Simulation summary

Formula; Symmetry; System; Functional; Remark; Result
Zn6STeSe4; C2/m, No. 12; -; PET-MAD-S 1.6 (machine-learned potential); -; formation energy -0.50 eV/atom
La3Ru2Ge3; C2/m; +1% biaxial strain in the (010) plane; DFT-r2SCAN; -; "longest distance from Ge to its first shell of neighbours 3.783 Å; strain normal to the (010) plane -0.324 %"
CaSnS2; P4/nmm; started as Pmn21; DFT-PBEsol; -; calculated band gap 0.42 eV
La2ErO4Cl; P4/mmm, No. 123; -; DFT-r2SCAN; not the ground state; volume 18.1 Å³/atom